Computed values

gas-phase dissociation TiCl(NMe2)⁺ → TiCl + NMe2⁺ (rearranged) by ωB97M-V//ωB97X-D3(BJ) (remark: not checked against measurements) -> 0 K dissociation energy 2.56 eV
the gas-phase dissociation GaCl2(NiPr2)⁻ → GaCl(NiPr2)⁻ + Cl by ωB97M-V//ωB97X-D3(BJ) (remark: not checked against measurements) -> 0 K dissociation energy 3.20 eV
gas-phase PF$_3$ elimination from W(PF$_3$)$_4$⁻ yielding W(PF$_3$)$_3$⁻ by ωB97M-V//ωB97X-D3(BJ) (remark: not checked against measurements) -> 0 K dissociation energy 2.11 eV
gas-phase dissociation PtCl2(PMe3)⁺ → PtCl2 + PMe3⁺ by ωB97M-V//ωB97X-D3(BJ) (remark: not checked against measurements) -> 0 K dissociation energy 2.69 eV
the gas-phase dissociation Sc(allyl)3⁻ → Sc(allyl)2⁻ + allyl by ωB97M-V//ωB97X-D3(BJ) (remark: not checked against measurements; a ground state's spin is unsure) -> 0 K dissociation energy 2.97 eV
the gas-phase dissociation WCl5(OtBu)⁻ → WCl5 + OtBu⁻ by ωB97M-V//ωB97X-D3(BJ) (remark: not checked against measurements; far from the other functionals) -> 0 K dissociation energy 4.97 eV
gas-phase dissociation Ga(OH)(Me-amd)2⁺ → Ga(Me-amd)2⁺ + OH, Me-amd: N,N'-dimethylacetamidinato by ωB97M-V//ωB97X-D3(BJ) (remark: not checked against measurements) -> 0 K dissociation energy 1.72 eV